Computed values

With r²SCAN, we obtain for InTi₂B₂ (Cmmm) a formation energy of -0.70 eV per atom.

With SevenNet-0 (machine-learned potential), we obtain for ordered TaV₂As₀.₅P₂.₅ (Cm) a formation energy of -0.74 eV per atom.

Calculations on Pt₃PdSr₄As₄ (C2) with MACE-MPA-0 (machine-learned potential) yield a formation energy of -1.02 eV per atom.

Calculations on LaGa2AlSb4 (C2/m) with MACE-MPA-0 (machine-learned potential) yield a formation energy of -0.20 eV per atom.

Calculations on ordered Rb₀.₅Cs₀.₅IO₃ (Pm) with SevenNet-0 (machine-learned potential) yield a formation energy of -1.04 eV per atom.

Calculations on HfSnGe2O8 (Cmmm) with r²SCAN yield a formation energy of -2.24 eV per atom.

Calculations on ordered Al₀.₅Ga₀.₅P₀.₂₅As₀.₂₅Sb₀.₅ (Amm2) with TM (remark: doubtful: the cell isn't fully relaxed) yield a formation energy of -0.17 eV per atom.

With DFT-LDA, we obtain for BeCN₂ (I4̄m2) a formation energy of -0.64 eV per atom.

With GGA-PBEsol, we obtain for TiMgN₂ (Pmmn) a formation energy of -1.17 eV per atom.

Calculations on InGa3AsSb3 (R3m) with PET-OMat-S (machine-learned potential) yield a formation energy of -0.13 eV per atom.

Calculations on AgAlGeSeS3 (P1) with r2SCAN+D3(BJ) (remark: doubtful: it includes the strain energy of another functional's geometry) yield a formation energy of -0.70 eV per atom.

With AM05, we obtain for ordered AlP₀.₁₂₅As₀.₈₇₅ (R3m) (remark: doubtful: it includes the strain energy of another functional's geometry) a formation energy of -0.41 eV per atom.

Calculations on SnIrSe₄ (C2/m) with rVV10 yield a formation energy of -0.28 eV per atom.

Calculations on NiAg2Sn2 (P-6m2) with MS2 (remark: doubtful: it includes the strain energy of another functional's geometry) yield a formation energy of -0.10 eV per atom.

With MACE-MPA-0 (machine-learned potential), we obtain for MnNaCl₃ (R3̄) a formation energy of -1.51 eV per atom. As measured, MnNaCl3 (R-3) has a formation enthalpy of -214.5 kcal/mol (298 K, solution calorimetry).

With GGA-PBEsol, we obtain for FeCoO₃ (R3c) a formation energy of -1.18 eV per atom.

With optPBE-vdW, we obtain for AuSn (P21/m) a formation energy of -0.16 eV per atom. When AuSn (hexagonal, P63/mmc) is measured, the formation enthalpy is -30.5 kJ/mol, or -0.158 eV/atom (298 K).

With r²SCAN, we obtain for Zn5S2SeTe2 (R3m) a formation energy of -0.73 eV per atom.

With HSE, we obtain for Sr2CaAl (P4mm) a formation energy of -0.05 eV per atom.

With PET-OMat-S (machine-learned potential), we obtain for SrCaPt2Ga4 (Amm2) a formation energy of -0.74 eV per atom.

Calculations on BaSrAu2 (P4/mmm) with AM05 yield a formation energy of -0.62 eV per atom.

Calculations on ordered TaAs₀.₇₅P₁.₂₅ (P1) with LAK (remark: doubtful: it includes the strain energy of another functional's geometry) yield a formation energy of -0.55 eV per atom.

With HSE, we obtain for PtNi7 (Fm-3m) (remark: doubtful) a formation energy of -0.23 eV per atom.

Calculations on HfAg₂Cl₆ (P3̄1m) with rVV10 yield a formation energy of -1.38 eV per atom.

Calculations on La4SnPb3O4 (I4mm) with GGA-PBEsol yield a formation energy of -2.19 eV per atom.

Calculations on Pd3Al (I4/mcm) with GGA-PBEsol yield a formation energy of -0.65 eV per atom.

Calculations on Cd₆Se₄TeS (Cm) with PET-OMat-S (machine-learned potential) yield a formation energy of -0.59 eV per atom.

Calculations on ordered Sn₀.₅Ge₀.₅S₀.₂₅Se₀.₇₅ (R3m) with vdW-DF-cx (remark: doubtful: it includes the strain energy of another functional's geometry) yield a formation energy of -0.39 eV per atom.

Calculations on ordered KInSi₀.₅Ge₁.₅O₆ (P1) with r2SCAN+D3(BJ) (remark: doubtful: it includes the strain energy of another functional's geometry) yield a formation energy of -2.13 eV per atom.

Calculations on AlAgIrNb (F4̄3m) with optB88-vdW yield a formation energy of -0.25 eV per atom.

Calculations on HgGeS (P3m1) with GGA-PBEsol yield a formation energy of -0.11 eV per atom.

With GGA-PBEsol, we obtain for VMnF₆ (R3̄) a formation energy of -2.65 eV per atom.